First-principles data

Calculations on Tl<sub>2</sub>CdF<sub>4</sub> [#55] with r2SCAN meta-GGA yield a formation energy per atom of -2.13 eV/atom.